DFT results

We ran r2SCAN+SOC on NaCaCdInBr₆ in R3 and found that its volume is 32.1 Å³/atom.

We ran PET-OMat-S (machine-learned potential) on the rubidium lead arsenide Rb₂PbAs₂ in Ibam and found that its G_Hill is 4.33 GPa, its VRH-averaged elastic modulus E is 11.87 GPa, its highest phonon frequency at q = 0 for the cell used in the calculation is 177.0 cm-1, its Poisson's ratio (Voigt–Reuss–Hill average) is 0.371, its speed of sound (longitudinal, polycrystalline) is 2.197 km/s and its transverse sound velocity vt of the polycrystalline aggregate is 0.993 km/s.